Relaxed structures from a DFT study of the reaction Mg-O-H* + TiCl4 → Mg-O-TiCl3* + HCl (next cycle's ligand exchange; following O-H* + MgCp2 → O-Mg(C5H5)* + CpH and then O-Mg(C5H5)* + H2O → O-Mg(OH)* + CpH; the grafted Mg is bonded to two O and one OH of the surface) on α-cristobalite SiO2(101) with 4.9 single silanols per nm²

They can include metastable forms, forms that only their symmetry keeps from distorting, and reference structures, such as a clean host or a free molecule. Many lattices were held, and may come from another functional. Learned potentials proposed many of the starting structures, and made any amorphous part.

A slab (4 Cl, 16 H, 1 Mg, 65 O, 32 Si and 1 Ti atoms), relaxed in r2SCAN+rVV10 with the first 40 atoms held:
119
Lattice="12.8567 0 0 -2.0524 12.6918 0 0 0 25" pbc="T T F"
H 7.08 2.814 6
H 3.353 5.987 6
H -0.375 9.16 6
H 8.755 12.333 6
H 1.73 0.184 6.474
H 10.859 3.357 6.474
H 7.132 6.53 6.474
H 3.405 9.703 6.474
O 5.86 1.102 7.332
O 2.133 4.275 7.332
O 11.262 7.448 7.332
O 7.535 10.621 7.332
Si 6.589 2.542 7.355
Si 2.862 5.715 7.355
Si -0.866 8.888 7.355
Si 8.264 12.061 7.355
Si 2.254 0.294 7.843
O 9.266 0.518 7.774
Si 11.383 3.467 7.843
O 5.539 3.691 7.774
Si 7.656 6.64 7.843
O 1.812 6.864 7.774
Si 3.929 9.813 7.843
O 10.942 10.037 7.774
O 0 2.816 7.898
O 9.129 5.989 7.898
O 5.402 9.162 7.898
O 1.675 12.335 7.898
Si 5.232 0.017 8.345
O 2.383 1.84 8.29
Si 1.505 3.19 8.345
O 11.512 5.013 8.29
Si 10.634 6.363 8.345
O 7.785 8.186 8.29
Si 6.907 9.536 8.345
O 4.058 11.358 8.29
O 7.806 2.577 8.414
O 4.078 5.75 8.414
O 0.351 8.923 8.414
O 9.48 12.096 8.414
Si 9.105 1.722 8.844
Si 5.382 4.897 8.843
O 10.411 2.671 8.869
O 6.681 5.854 8.865
Si 1.649 8.063 8.859
O 2.954 9.018 8.864
Si 10.777 11.235 8.856
O -0.776 12.193 8.867
O 5.296 0.65 9.828
O 10.671 7.016 9.817
O 6.868 10.186 9.834
O 1.542 3.761 9.865
O 8.882 1.146 10.336
O 5.216 4.302 10.331
O 1.457 7.466 10.346
O 10.543 10.664 10.347
O 1.73 11.61 11.121
Si 4.528 0.333 11.2
O 9.244 5.307 11.192
O 0.06 2.123 11.303
Si 0.893 3.513 11.323
Si 10.009 6.734 11.255
O 5.464 8.521 11.29
Si 6.258 9.926 11.306
O 3.543 1.564 11.551
O 8.965 7.913 11.608
O -0.09 4.742 11.667
O 5.242 11.121 11.749
Si 9.404 1.353 11.85
Si 5.717 4.536 11.851
Si 1.944 7.69 11.882
Si 11.072 10.805 11.876
O -0.317 10.178 12.013
O 10.837 0.651 12.053
O 7.183 3.91 12.104
O 3.411 7.044 12.102
O 9.57 2.907 12.245
O 5.819 6.095 12.23
O 2.063 9.248 12.243
Si 8.731 4.287 12.35
O -1.696 12.364 12.314
O 5.633 0.366 12.425
Si 12.374 1.044 12.382
O 11.172 6.738 12.376
Si 4.941 7.447 12.398
O 7.457 9.941 12.387
Si 1.211 10.628 12.363
O 2.043 3.459 12.482
Si 3.44 2.685 12.71
O 8.31 0.639 12.816
O 4.651 3.74 12.77
Si -0.358 5.901 12.77
O 0.905 6.9 12.843
Si 8.751 9.039 12.755
O 10.041 10.008 12.839
Si 5.01 12.327 12.784
O 1.419 11.381 13.724
O 12.545 1.762 13.836
O 8.961 4.99 13.801
O 5.101 8.058 13.887
O 3.536 1.815 14.117
H 9.861 4.936 14.156
O -0.736 5.22 14.202
H 5.995 8.166 14.235
O 8.381 8.33 14.17
H 8.72 7.44 14.326
O 4.566 11.902 14.305
Mg 4.587 0.019 14.386
H -0.264 4.42 14.454
H 12.64 1.193 14.604
H 3.582 2.327 14.966
H 5.147 11.982 15.09
Cl 6.949 2.611 15.307
O 4.785 0.232 16.36
H 3.029 12.076 16.722
Cl 4.044 2.992 16.843
Ti 5.937 1.642 17.013
Cl 5.471 12.603 17.178
Cl 6.388 2.332 19.048

A slab (4 Cl, 16 H, 1 Mg, 65 O, 32 Si and 1 Ti atoms), relaxed in r2SCAN+rVV10 with the first 40 atoms held:
119
Lattice="12.8567 0 0 -2.0524 12.6918 0 0 0 25" pbc="T T F"
H 7.08 2.814 6
H 3.353 5.987 6
H -0.375 9.16 6
H 8.755 12.333 6
H 1.73 0.184 6.474
H 10.859 3.357 6.474
H 7.132 6.53 6.474
H 3.405 9.703 6.474
O 5.86 1.102 7.332
O 2.133 4.275 7.332
O 11.262 7.448 7.332
O 7.535 10.621 7.332
Si 6.589 2.542 7.355
Si 2.862 5.715 7.355
Si -0.866 8.888 7.355
Si 8.264 12.061 7.355
Si 2.254 0.294 7.843
O 9.266 0.518 7.774
Si 11.383 3.467 7.843
O 5.539 3.691 7.774
Si 7.656 6.64 7.843
O 1.812 6.864 7.774
Si 3.929 9.813 7.843
O 10.942 10.037 7.774
O 0 2.816 7.898
O 9.129 5.989 7.898
O 5.402 9.162 7.898
O 1.675 12.335 7.898
Si 5.232 0.017 8.345
O 2.383 1.84 8.29
Si 1.505 3.19 8.345
O 11.512 5.013 8.29
Si 10.634 6.363 8.345
O 7.785 8.186 8.29
Si 6.907 9.536 8.345
O 4.058 11.358 8.29
O 7.806 2.577 8.414
O 4.078 5.75 8.414
O 0.351 8.923 8.414
O 9.48 12.096 8.414
Si 9.105 1.722 8.843
Si 5.382 4.896 8.842
O 10.411 2.671 8.868
O 6.681 5.853 8.865
Si 1.649 8.063 8.86
O 2.954 9.018 8.863
Si 10.777 11.235 8.857
O -0.776 12.194 8.866
O 5.295 0.651 9.828
O 10.674 7.019 9.814
O 6.87 10.188 9.832
O 1.542 3.757 9.867
O 8.881 1.147 10.336
O 5.214 4.296 10.328
O 1.456 7.469 10.348
O 10.545 10.667 10.349
O 1.727 11.613 11.122
Si 4.528 0.335 11.201
O 9.249 5.306 11.183
O 0.064 2.125 11.318
Si 0.896 3.514 11.328
Si 10.011 6.736 11.251
O 5.462 8.524 11.284
Si 6.258 9.927 11.303
O 3.545 1.568 11.555
O 8.964 7.912 11.6
O -0.086 4.746 11.667
O 5.243 11.124 11.744
Si 9.403 1.355 11.85
Si 5.718 4.537 11.846
Si 1.945 7.694 11.883
Si 11.071 10.805 11.879
O -0.317 10.181 12.018
O 10.835 0.65 12.053
O 7.185 3.912 12.095
O 3.41 7.046 12.101
O 9.572 2.909 12.243
O 5.82 6.097 12.216
O 2.063 9.252 12.244
Si 8.734 4.29 12.342
O -1.701 12.363 12.322
O 5.634 0.366 12.424
Si 12.37 1.043 12.391
O 11.172 6.741 12.373
Si 4.943 7.447 12.392
O 7.457 9.939 12.384
Si 1.211 10.633 12.366
O 2.046 3.463 12.487
Si 3.444 2.689 12.715
O 8.309 0.641 12.815
O 4.655 3.745 12.772
Si -0.358 5.905 12.769
O 0.904 6.905 12.845
Si 8.749 9.035 12.752
O 10.039 10.004 12.838
Si 5.011 12.327 12.781
O 1.422 11.388 13.725
O 12.531 1.76 13.847
O 8.96 5 13.791
O 5.11 8.051 13.883
O 3.543 1.82 14.122
H 9.861 4.955 14.145
O -0.742 5.224 14.199
H 6.006 8.151 14.23
O 8.382 8.319 14.163
H 8.704 7.42 14.306
O 4.573 11.896 14.302
Mg 4.594 0.022 14.391
H -0.269 4.426 14.456
H 12.546 1.196 14.624
H 3.594 2.333 14.969
H 5.157 11.987 15.083
Cl 6.961 2.634 15.258
O 4.83 0.251 16.36
H 3.09 12.101 16.721
Cl 4.076 3.005 16.843
Ti 5.983 1.674 16.986
Cl 5.528 12.641 17.144
Cl 6.488 2.403 18.995

A slab (4 Cl, 16 H, 1 Mg, 65 O, 32 Si and 1 Ti atoms), relaxed in r2SCAN+rVV10 with the first 40 atoms held:
119
Lattice="12.8567 0 0 -2.0524 12.6918 0 0 0 25" pbc="T T F"
H 7.08 2.814 6
H 3.353 5.987 6
H -0.375 9.16 6
H 8.755 12.333 6
H 1.73 0.184 6.474
H 10.859 3.357 6.474
H 7.132 6.53 6.474
H 3.405 9.703 6.474
O 5.86 1.102 7.332
O 2.133 4.275 7.332
O 11.262 7.448 7.332
O 7.535 10.621 7.332
Si 6.589 2.542 7.355
Si 2.862 5.715 7.355
Si -0.866 8.888 7.355
Si 8.264 12.061 7.355
Si 2.254 0.294 7.843
O 9.266 0.518 7.774
Si 11.383 3.467 7.843
O 5.539 3.691 7.774
Si 7.656 6.64 7.843
O 1.812 6.864 7.774
Si 3.929 9.813 7.843
O 10.942 10.037 7.774
O 0 2.816 7.898
O 9.129 5.989 7.898
O 5.402 9.162 7.898
O 1.675 12.335 7.898
Si 5.232 0.017 8.345
O 2.383 1.84 8.29
Si 1.505 3.19 8.345
O 11.512 5.013 8.29
Si 10.634 6.363 8.345
O 7.785 8.186 8.29
Si 6.907 9.536 8.345
O 4.058 11.358 8.29
O 7.806 2.577 8.414
O 4.078 5.75 8.414
O 0.351 8.923 8.414
O 9.48 12.096 8.414
Si 9.104 1.721 8.844
Si 5.382 4.896 8.844
O 10.411 2.67 8.868
O 6.681 5.853 8.865
Si 1.649 8.064 8.861
O 2.955 9.018 8.863
Si 10.777 11.235 8.857
O -0.776 12.194 8.866
O 5.295 0.649 9.829
O 10.67 7.014 9.817
O 6.882 10.186 9.831
O 1.536 3.763 9.863
O 8.875 1.149 10.337
O 5.211 4.301 10.332
O 10.547 10.666 10.348
O 1.459 7.481 10.354
O 1.732 11.622 11.139
Si 4.531 0.346 11.207
O 9.243 5.304 11.192
O 0.051 2.136 11.316
Si 0.883 3.525 11.321
Si 10.003 6.736 11.253
O 5.457 8.519 11.268
Si 6.254 9.922 11.293
O 3.542 1.58 11.539
O 8.957 7.916 11.596
O -0.097 4.758 11.658
O 5.236 11.123 11.709
Si 9.391 1.35 11.854
Si 5.709 4.538 11.854
Si 1.938 7.71 11.892
Si 11.067 10.813 11.88
O -0.32 10.195 12.03
O 10.827 0.652 12.053
O 7.176 3.917 12.107
O 3.404 7.065 12.119
O 5.806 6.097 12.228
O 9.554 2.903 12.255
O 2.054 9.265 12.264
O -1.709 12.373 12.316
O 5.643 0.397 12.425
Si 12.36 1.051 12.386
Si 8.725 4.289 12.353
O 11.162 6.749 12.378
Si 4.941 7.457 12.392
O 7.442 9.936 12.388
Si 1.206 10.65 12.385
O 2.035 3.477 12.478
Si 3.427 2.693 12.701
Si 8.742 9.039 12.747
O 8.305 0.618 12.816
O 4.643 3.742 12.775
Si -0.366 5.913 12.766
O 0.895 6.913 12.846
O 10.028 10.013 12.834
Si 4.999 12.314 12.759
O 1.409 11.412 13.741
O 12.52 1.767 13.843
O 8.959 5.002 13.798
O 5.138 8.083 13.872
O 3.488 1.814 14.105
H 9.86 4.952 14.151
O -0.745 5.223 14.194
H 6.04 8.113 14.22
O 8.38 8.32 14.16
H 8.721 7.429 14.308
O 4.519 11.852 14.253
H -0.274 4.42 14.441
Mg 4.612 0.001 14.455
H 12.496 1.201 14.619
H 3.391 2.331 14.933
H 5.013 11.38 14.944
Cl 6.982 2.688 15.43
O 4.966 0.492 16.322
Cl 3.697 3.37 16.812
Ti 5.485 1.998 16.914
H 3.947 11.821 17.007
Cl 4.846 10.88 17.153
Cl 6.313 1.758 18.936

A slab (4 Cl, 16 H, 1 Mg, 65 O, 32 Si and 1 Ti atoms), relaxed in r2SCAN+rVV10 with the first 40 atoms held:
119
Lattice="12.8567 0 0 -2.0524 12.6918 0 0 0 25" pbc="T T F"
H 7.08 2.814 6
H 3.353 5.987 6
H -0.375 9.16 6
H 8.755 12.333 6
H 1.73 0.184 6.474
H 10.859 3.357 6.474
H 7.132 6.53 6.474
H 3.405 9.703 6.474
O 5.86 1.102 7.332
O 2.133 4.275 7.332
O 11.262 7.448 7.332
O 7.535 10.621 7.332
Si 6.589 2.542 7.355
Si 2.862 5.715 7.355
Si -0.866 8.888 7.355
Si 8.264 12.061 7.355
Si 2.254 0.294 7.843
O 9.266 0.518 7.774
Si 11.383 3.467 7.843
O 5.539 3.691 7.774
Si 7.656 6.64 7.843
O 1.812 6.864 7.774
Si 3.929 9.813 7.843
O 10.942 10.037 7.774
O 0 2.816 7.898
O 9.129 5.989 7.898
O 5.402 9.162 7.898
O 1.675 12.335 7.898
Si 5.232 0.017 8.345
O 2.383 1.84 8.29
Si 1.505 3.19 8.345
O 11.512 5.013 8.29
Si 10.634 6.363 8.345
O 7.785 8.186 8.29
Si 6.907 9.536 8.345
O 4.058 11.358 8.29
O 7.806 2.577 8.414
O 4.078 5.75 8.414
O 0.351 8.923 8.414
O 9.48 12.096 8.414
Si 9.105 1.722 8.843
Si 5.382 4.896 8.844
O 10.411 2.672 8.869
O 6.681 5.854 8.865
Si 1.65 8.064 8.86
O 2.955 9.018 8.864
Si 10.778 11.235 8.856
O -0.777 12.195 8.867
O 5.297 0.649 9.83
O 10.668 7.019 9.815
O 6.878 10.191 9.829
O 1.538 3.766 9.862
O 8.879 1.144 10.334
O 5.214 4.301 10.333
O 1.461 7.473 10.35
O 10.549 10.661 10.346
O 1.729 11.621 11.13
Si 4.533 0.341 11.207
O 9.246 5.312 11.196
O 0.06 2.139 11.315
Si 0.891 3.529 11.323
Si 10.006 6.742 11.255
O 5.468 8.523 11.274
Si 6.256 9.93 11.294
O 3.549 1.577 11.55
O 8.962 7.922 11.606
O -0.091 4.76 11.664
O 5.238 11.128 11.717
Si 9.404 1.352 11.847
Si 5.718 4.537 11.853
Si 1.948 7.705 11.885
Si 11.076 10.812 11.875
O 10.839 0.65 12.044
O -0.314 10.187 12.024
O 7.185 3.915 12.104
O 3.413 7.058 12.108
O 9.569 2.906 12.24
O 5.817 6.097 12.225
O 2.067 9.262 12.247
O -1.693 12.372 12.302
O 5.64 0.376 12.431
Si 12.372 1.048 12.381
Si 8.734 4.288 12.351
O 11.171 6.755 12.374
Si 4.948 7.454 12.391
O 7.45 9.95 12.381
Si 1.213 10.642 12.374
O 2.046 3.482 12.476
Si 3.436 2.696 12.707
Si 8.746 9.053 12.749
O 8.316 0.629 12.812
O 4.655 3.742 12.779
Si -0.359 5.92 12.767
O 0.906 6.915 12.845
O 10.038 10.019 12.836
Si 5.012 12.322 12.767
O 1.421 11.397 13.734
O 12.536 1.754 13.842
O 8.972 4.988 13.801
O 5.13 8.074 13.874
O 3.497 1.822 14.113
H 9.874 4.934 14.152
O -0.741 5.241 14.2
H 6.03 8.147 14.218
O 8.369 8.352 14.168
O 4.57 11.865 14.278
H 8.755 7.489 14.358
Mg 2.579 12.672 14.44
H -0.248 4.461 14.472
H 12.543 1.177 14.61
H 3.46 2.337 14.943
H 5.192 11.745 15.019
Cl 7.106 2.598 15.376
O 4.964 0.542 16.267
Ti 5.623 1.944 16.891
Cl 3.929 3.429 16.909
Cl 6.412 11.646 16.875
H 5.747 12.499 17.595
Cl 6.664 1.442 18.81

A slab (4 Cl, 16 H, 1 Mg, 65 O, 32 Si and 1 Ti atoms), relaxed in r2SCAN+rVV10 with the first 40 atoms held:
119
Lattice="12.8567 0 0 -2.0524 12.6918 0 0 0 25" pbc="T T F"
H 7.08 2.814 6
H 3.353 5.987 6
H -0.375 9.16 6
H 8.755 12.333 6
H 1.73 0.184 6.474
H 10.859 3.357 6.474
H 7.132 6.53 6.474
H 3.405 9.703 6.474
O 5.86 1.102 7.332
O 2.133 4.275 7.332
O 11.262 7.448 7.332
O 7.535 10.621 7.332
Si 6.589 2.542 7.355
Si 2.862 5.715 7.355
Si -0.866 8.888 7.355
Si 8.264 12.061 7.355
Si 2.254 0.295 7.843
O 9.267 0.518 7.774
Si 11.383 3.467 7.843
O 5.539 3.691 7.774
Si 7.656 6.64 7.843
O 1.812 6.864 7.774
Si 3.929 9.813 7.843
O 10.941 10.037 7.774
O 0 2.816 7.898
O 9.129 5.989 7.898
O 5.402 9.162 7.898
O 1.675 12.335 7.898
Si 5.232 0.017 8.345
O 2.383 1.84 8.29
Si 1.505 3.19 8.345
O 11.512 5.013 8.29
Si 10.634 6.363 8.345
O 7.785 8.186 8.29
Si 6.907 9.536 8.345
O 4.058 11.358 8.29
O 7.806 2.577 8.414
O 4.078 5.75 8.414
O 0.351 8.923 8.414
O 9.481 12.096 8.414
Si 9.102 1.72 8.845
Si 5.379 4.896 8.846
O 10.409 2.67 8.869
O 6.683 5.847 8.868
Si 1.652 8.067 8.856
O 2.958 9.019 8.862
Si 10.781 11.236 8.858
O -0.777 12.198 8.864
O 5.3 0.667 9.819
O 10.665 6.977 9.836
O 6.917 10.185 9.825
O 1.503 3.78 9.854
O 8.855 1.143 10.334
O 5.183 4.319 10.344
O 1.471 7.496 10.352
O 10.587 10.66 10.353
O 1.746 11.628 11.108
Si 4.546 0.349 11.2
O 5.54 8.45 11.227
O 0.012 2.173 11.324
Si 0.847 3.562 11.316
O 9.242 5.298 11.269
Si 10.027 6.722 11.293
Si 6.29 9.882 11.275
O 3.548 1.571 11.544
O 8.992 7.92 11.62
O -0.12 4.799 11.671
O 5.226 11.051 11.662
Si 9.368 1.317 11.855
Si 5.678 4.503 11.87
Si 1.964 7.743 11.881
Si 11.101 10.838 11.885
O 10.815 0.636 12.026
O 7.138 3.842 12.099
O 3.431 7.089 12.097
O -0.283 10.24 12.088
O 9.506 2.865 12.287
O 5.795 6.05 12.302
O 2.102 9.297 12.252
O -1.699 12.405 12.292
O 5.684 0.38 12.395
Si 12.339 1.064 12.378
O 2.031 3.519 12.431
Si 8.683 4.257 12.374
O 11.177 6.74 12.422
Si 4.972 7.443 12.376
O 7.46 9.928 12.386
Si 1.258 10.687 12.391
Si 3.371 2.681 12.698
Si 5.001 12.228 12.729
O 8.294 0.554 12.811
O 4.642 3.676 12.806
Si -0.316 5.945 12.815
O 0.921 6.973 12.84
Si 8.777 9.058 12.756
O 10.055 10.041 12.835
O 1.544 11.467 13.721
O 12.459 1.758 13.843
O 8.909 4.977 13.811
O 5.172 8.161 13.825
O 3.303 1.796 14.088
H 6.062 8.116 14.204
O 8.411 8.365 14.182
O 4.597 11.651 14.215
H 6.318 2.32 14.259
O -0.414 5.311 14.296
H 4.611 10.692 14.344
H 11.816 4.595 14.434
H 8.9 7.57 14.424
Mg 4.71 0.111 14.455
H 12.479 1.185 14.614
H 8.36 4.681 14.556
O 6.012 1.677 14.915
H 3.105 2.281 14.908
Cl 6.645 4.354 15.91
Ti 5.63 2.421 16.61
Cl 4.578 0.253 16.858
Cl 3.65 3.411 16.889
Cl 6.878 2.104 18.379

A slab (4 Cl, 16 H, 1 Mg, 65 O, 32 Si and 1 Ti atoms), relaxed in r2SCAN+rVV10 with the first 40 atoms held:
119
Lattice="12.8567 0 0 -2.0524 12.6918 0 0 0 25" pbc="T T F"
H 7.08 2.814 6
H 3.353 5.987 6
H -0.375 9.16 6
H 8.755 12.333 6
H 1.73 0.184 6.474
H 10.859 3.357 6.474
H 7.132 6.53 6.474
H 3.405 9.703 6.474
O 5.86 1.102 7.332
O 2.133 4.275 7.332
O 11.262 7.448 7.332
O 7.535 10.621 7.332
Si 6.589 2.542 7.355
Si 2.862 5.715 7.355
Si -0.866 8.888 7.355
Si 8.264 12.061 7.355
Si 2.254 0.295 7.843
O 9.267 0.518 7.774
Si 11.383 3.467 7.843
O 5.539 3.691 7.774
Si 7.656 6.64 7.843
O 1.812 6.864 7.774
Si 3.929 9.813 7.843
O 10.941 10.037 7.774
O 0 2.816 7.898
O 9.129 5.989 7.898
O 5.402 9.162 7.898
O 1.675 12.335 7.898
Si 5.232 0.017 8.345
O 2.383 1.84 8.29
Si 1.505 3.19 8.345
O 11.512 5.013 8.29
Si 10.634 6.363 8.345
O 7.785 8.186 8.29
Si 6.907 9.536 8.345
O 4.058 11.358 8.29
O 7.806 2.577 8.414
O 4.078 5.75 8.414
O 0.351 8.923 8.414
O 9.481 12.096 8.414
Si 9.103 1.72 8.846
O 10.409 2.67 8.868
Si 5.383 4.896 8.851
O 6.682 5.853 8.865
Si 1.65 8.067 8.859
O 2.957 9.017 8.863
Si 10.78 11.236 8.859
O -0.777 12.198 8.864
O 5.286 0.659 9.824
O 10.653 7.007 9.821
O 6.903 10.187 9.824
O 1.515 3.781 9.851
O 8.869 1.138 10.335
O 5.224 4.328 10.357
O 1.449 7.496 10.355
O 10.58 10.669 10.357
O 1.714 11.647 11.134
Si 4.521 0.367 11.206
O 9.189 5.329 11.211
O 5.463 8.504 11.233
O -0.003 2.177 11.309
Si 0.836 3.563 11.298
Si 9.969 6.753 11.254
Si 6.249 9.917 11.27
O 3.53 1.606 11.521
O -0.139 4.805 11.618
O 8.938 7.949 11.587
O 5.21 11.112 11.64
Si 9.355 1.347 11.861
Si 5.675 4.549 11.898
Si 1.914 7.739 11.894
Si 11.068 10.846 11.898
O 10.798 0.672 12.087
O 3.382 7.098 12.124
O -0.317 10.256 12.12
O 9.506 2.906 12.245
O 7.14 3.936 12.208
O 5.759 6.107 12.296
O 2.042 9.292 12.27
O -1.729 12.414 12.306
O 5.653 0.413 12.404
Si 12.333 1.086 12.39
O 1.997 3.537 12.438
Si 8.706 4.305 12.38
O 11.126 6.774 12.382
Si 4.92 7.487 12.385
O 7.415 9.953 12.386
Si 1.227 10.7 12.416
Si 3.356 2.706 12.689
Si 8.726 9.068 12.745
Si 4.976 12.27 12.728
O 8.259 0.611 12.813
O 4.608 3.722 12.796
Si -0.396 5.939 12.751
O 0.865 6.94 12.839
O 10.008 10.047 12.832
O 1.532 11.473 13.745
O 12.519 1.806 13.842
O 9.002 4.997 13.82
O 5.121 8.21 13.83
O 3.279 1.813 14.067
H 9.919 4.964 14.136
O -0.771 5.225 14.167
H 6.007 8.153 14.216
O 8.358 8.349 14.156
O 4.587 11.672 14.207
H 8.737 7.481 14.339
H 4.614 10.712 14.331
H 6.402 2.283 14.354
H -0.298 4.421 14.409
Mg 4.683 0.128 14.493
H 12.627 1.236 14.608
H 3.111 2.301 14.897
O 5.977 1.678 14.977
Cl 6.542 4.374 15.916
Ti 5.509 2.519 16.614
Cl 3.479 3.489 16.76
Cl 4.39 0.336 16.859
Cl 6.624 2.206 18.472

A slab (4 Cl, 16 H, 1 Mg, 65 O, 32 Si and 1 Ti atoms), relaxed in r2SCAN+rVV10 with the first 40 atoms held:
119
Lattice="12.8567 0 0 -2.0524 12.6918 0 0 0 25" pbc="T T F"
H 7.08 2.814 6
H 3.353 5.987 6
H -0.375 9.16 6
H 8.755 12.333 6
H 1.73 0.184 6.474
H 10.859 3.357 6.474
H 7.132 6.53 6.474
H 3.405 9.703 6.474
O 5.86 1.102 7.332
O 2.133 4.275 7.332
O 11.262 7.448 7.332
O 7.535 10.621 7.332
Si 6.589 2.542 7.355
Si 2.862 5.715 7.355
Si -0.866 8.888 7.355
Si 8.264 12.061 7.355
Si 2.254 0.295 7.843
O 9.267 0.518 7.774
Si 11.383 3.467 7.843
O 5.539 3.691 7.774
Si 7.656 6.64 7.843
O 1.812 6.864 7.774
Si 3.929 9.813 7.843
O 10.941 10.037 7.774
O 0 2.816 7.898
O 9.129 5.989 7.898
O 5.402 9.162 7.898
O 1.675 12.335 7.898
Si 5.232 0.017 8.345
O 2.383 1.84 8.29
Si 1.505 3.19 8.345
O 11.512 5.013 8.29
Si 10.634 6.363 8.345
O 7.785 8.186 8.29
Si 6.907 9.536 8.345
O 4.058 11.358 8.29
O 7.806 2.577 8.414
O 4.078 5.75 8.414
O 0.351 8.923 8.414
O 9.481 12.096 8.414
Si 9.103 1.72 8.846
O 10.409 2.671 8.868
Si 5.383 4.896 8.851
O 6.682 5.853 8.865
Si 1.649 8.066 8.859
O 2.957 9.017 8.863
Si 10.78 11.236 8.859
O -0.777 12.198 8.864
O 5.289 0.657 9.825
O 10.653 7.008 9.82
O 6.905 10.187 9.824
O 1.517 3.781 9.851
O 8.867 1.142 10.336
O 5.226 4.328 10.357
O 1.448 7.494 10.355
O 10.581 10.667 10.356
O 1.716 11.644 11.135
Si 4.524 0.364 11.208
O 9.197 5.324 11.209
O 5.462 8.504 11.23
O 0.003 2.17 11.303
Si 0.84 3.557 11.297
Si 9.973 6.751 11.255
Si 6.25 9.915 11.268
O 3.537 1.605 11.524
O -0.138 4.796 11.621
O 8.937 7.942 11.59
O 5.213 11.112 11.638
Si 9.356 1.346 11.862
Si 5.679 4.551 11.897
Si 1.914 7.734 11.894
Si 11.068 10.844 11.898
O 10.799 0.67 12.081
O 3.384 7.094 12.122
O -0.317 10.253 12.12
O 7.144 3.937 12.205
O 9.507 2.904 12.252
O 5.764 6.109 12.295
O 2.042 9.286 12.271
O -1.73 12.411 12.308
O 5.654 0.407 12.408
Si 12.334 1.084 12.388
O 2.002 3.531 12.437
Si 8.71 4.305 12.38
O 11.131 6.772 12.381
Si 4.92 7.486 12.383
O 7.416 9.949 12.385
Si 1.228 10.696 12.416
Si 3.364 2.707 12.69
Si 8.726 9.064 12.746
Si 4.979 12.266 12.729
O 8.26 0.61 12.815
O 4.612 3.726 12.797
Si -0.394 5.933 12.752
O 0.868 6.932 12.84
O 10.008 10.043 12.83
O 1.535 11.466 13.745
O 12.517 1.808 13.838
O 9 5.001 13.819
O 5.119 8.211 13.828
O 3.295 1.816 14.07
H 9.918 4.976 14.133
O -0.77 5.218 14.169
H 6.002 8.148 14.22
O 8.359 8.348 14.158
O 4.595 11.66 14.207
H 8.731 7.478 14.342
H 4.61 10.699 14.318
H 6.439 2.257 14.392
H -0.318 4.398 14.396
Mg 4.681 0.126 14.489
H 12.623 1.24 14.606
H 3.146 2.309 14.9
O 5.988 1.655 15
Cl 6.653 4.303 16.004
Ti 5.532 2.48 16.651
Cl 3.53 3.509 16.748
Cl 4.372 0.318 16.857
Cl 6.592 2.122 18.534

A slab (4 Cl, 16 H, 1 Mg, 65 O, 32 Si and 1 Ti atoms), relaxed in r2SCAN+rVV10 with the first 40 atoms held:
119
Lattice="12.8567 0 0 -2.0524 12.6918 0 0 0 25" pbc="T T F"
H 7.08 2.814 6
H 3.353 5.987 6
H -0.375 9.16 6
H 8.755 12.333 6
H 1.73 0.184 6.474
H 10.859 3.357 6.474
H 7.132 6.53 6.474
H 3.405 9.703 6.474
O 5.86 1.102 7.332
O 2.133 4.275 7.332
O 11.262 7.448 7.332
O 7.535 10.621 7.332
Si 6.589 2.542 7.355
Si 2.862 5.715 7.355
Si -0.866 8.888 7.355
Si 8.264 12.061 7.355
Si 2.254 0.294 7.843
O 9.266 0.518 7.774
Si 11.383 3.467 7.843
O 5.539 3.691 7.774
Si 7.656 6.64 7.843
O 1.812 6.864 7.774
Si 3.929 9.813 7.843
O 10.942 10.037 7.774
O 0 2.816 7.898
O 9.129 5.989 7.898
O 5.402 9.162 7.898
O 1.675 12.335 7.898
Si 5.232 0.017 8.345
O 2.383 1.84 8.29
Si 1.505 3.19 8.345
O 11.512 5.013 8.29
Si 10.634 6.363 8.345
O 7.785 8.186 8.29
Si 6.907 9.536 8.345
O 4.058 11.358 8.29
O 7.806 2.577 8.414
O 4.078 5.75 8.414
O 0.351 8.923 8.414
O 9.48 12.096 8.414
Si 9.102 1.72 8.847
Si 5.378 4.897 8.842
O 10.41 2.669 8.87
O 6.683 5.847 8.868
Si 1.652 8.068 8.858
O 2.958 9.019 8.862
Si 10.78 11.237 8.862
O -0.776 12.197 8.864
O 5.286 0.663 9.823
O 10.666 6.966 9.841
O 6.931 10.185 9.822
O 1.527 3.772 9.857
O 8.851 1.154 10.339
O 5.163 4.321 10.335
O 1.47 7.502 10.356
O 10.582 10.682 10.366
O 1.726 11.621 11.109
Si 4.539 0.335 11.206
O 5.53 8.45 11.205
O 0.024 2.152 11.304
Si 0.858 3.541 11.308
O 9.209 5.311 11.281
Si 10.027 6.716 11.3
Si 6.289 9.876 11.263
O 3.553 1.56 11.578
O -0.113 4.778 11.645
O 9.006 7.927 11.622
O 5.224 11.048 11.628
Si 9.348 1.326 11.866
Si 5.67 4.513 11.856
Si 1.948 7.742 11.892
Si 11.078 10.854 11.907
O 10.796 0.648 12.04
O 7.121 3.834 12.062
O 3.422 7.102 12.111
O -0.307 10.256 12.111
O 9.482 2.872 12.312
O 5.793 6.06 12.285
O 2.07 9.295 12.276
O -1.729 12.418 12.335
O 5.679 0.348 12.395
Si 12.317 1.083 12.382
Si 8.655 4.264 12.381
O 11.18 6.712 12.428
Si 4.968 7.452 12.365
O 7.446 9.919 12.386
Si 1.238 10.693 12.404
O 2.018 3.488 12.451
Si 3.385 2.688 12.713
Si 4.997 12.2 12.72
O 8.273 0.548 12.81
O 4.621 3.719 12.801
Si -0.317 5.905 12.804
O 0.907 6.953 12.837
Si 8.765 9.053 12.762
O 10.03 10.05 12.85
O 1.533 11.489 13.723
O 12.425 1.848 13.819
O 8.812 5.002 13.817
O 5.187 8.178 13.809
O 3.372 1.831 14.129
H 6.668 2.065 14.236
H 6.09 8.164 14.159
O 8.386 8.346 14.178
O 4.619 11.588 14.195
H -0.641 4.27 14.284
O -0.424 5.208 14.258
H 4.629 10.626 14.304
H 8.814 7.506 14.385
Mg 4.709 0.128 14.452
H 12.191 1.356 14.612
H 8.744 4.442 14.606
O 6.131 1.571 14.869
H 3.302 2.336 14.949
Cl 8.681 2.559 15.864
Ti 6.789 1.512 16.653
Cl 4.708 0.249 16.859
Cl 5.845 12.568 17.617
Cl 6.127 3.093 18.012
